Crystal & Space group & Case & Functional & Remark & E_f [eV/atom] \\
\hline
TaBiPb₂O₆ & Amm2, orthorhombic & - & DFT-PBEsol & - & -1.74 \\
AuAgTe & Cmcm, orthorhombic & - & TPSS & doubtful: it includes the strain energy of another functional's geometry & 0.12 \\
Co₁₂WNb₃ & P4/mmm, tetragonal & - & PET-OMat-S (machine-learned potential) & - & -0.13 \\
Mn₃SbO₄F₃ & R3, rhombohedral & - & PBE+U & - & -2.25 \\
Al₂BiScO₆ & R3, rhombohedral & - & DFT (LDA) & - & -2.91 \\
Pt₂LaKSb₂ & Pmm2, orthorhombic & - & DFT-PBE & - & -0.74 \\
NbTaO₄ & Cmmm, orthorhombic & - & LAK & doubtful: it includes the strain energy of another functional's geometry & -2.79 \\
Gd3La3Ga2O10 & Fmm2 & - & DFT-PBEsol & - & -2.80 \\
Al₂CuRh & P4/mmm, tetragonal & - & DFT-PBE & - & -0.63 \\
RuAl₃Ta₄ & Im3̄m, cubic & - & optB86b-vdW & - & 0.03 \\
BiAsSeTe₂ & - & ultrathin sheet & DFT (LDA) & doubtful: it includes the strain energy of another functional's geometry & -0.10 \\
BaPbZrSnO6 & Pmm2 & - & DFT-PBEsol & - & -2.46 \\